Within DFT (PBEsol), Sc2O (space group I41/amd) is found to have a bulk modulus B of 120 GPa. ZrGa5La3O14 (space group P321) was studied in r2SCAN meta-GGA (remark: without LO-TO splitting), where its highest-frequency Γ mode without LO–TO splitting equals 752 cm^-1. Within r2SCAN+rVV10, the (010) surface of Sc4SiTe3 (space group P2/c) is found to have a workfunction of 3.52 eV. Within a photodiode's simulation (drift-diffusion, with HSE06's gap and AMSET on r2SCAN's bands), ordered CdTe0.25S0.75 (space group I-42m) (wavelength: 608, thickness: 2500, diameter: 30, bias: 5, gap: HSE06, bands: semilocal) is found to have a photodiode 3 dB bandwidth of 10.46 GHz, a QE at 608 nm of 100 %, an efficiency-bandwidth product of 10.46 GHz and a photodiode saturation current density of 750.8 A/cm².